## a-SiCN:H with 39 at.% H (modeled as Si36N22C28H54), reaction Si-C + H2S → Si-SH + H-C of one molecule with one Si-C bond, for one representative 1.9 Å Si–C bond, attacked Si coordinated by 1 N and 3 C, leaving C by 1 H and 3 Si, at 104°, 110° and 121° to the breaking bond
r2SCAN+rVV10 results
remark: not checked against measurements; the glass is a bond-switching model
initial-state energy (molecule next to the bond) referenced to the free gas and the bare glass: 0.91 eV

## organosilicate glass (SiCOH) with two methyl groups to three Si (modelled as Si27C18O45H54), reaction Si-CH3 + HCl → Si-Cl + CH4 of one molecule with one Si-CH3 bond, at one 1.85 Å bond picked for a low product, with the attacked Si bonded to 3 O and 1 C, and the leaving C to 3 H and 1 Si at angles of 111°, 111° and 111° to the bond
rev-vdW-DF2 on r2SCAN+rVV10 geometries results
remark: not checked against measurements; the glass is a bond-switching model
initial-state energy (molecule next to the bond) referenced to the free gas and the bare glass: -0.22 eV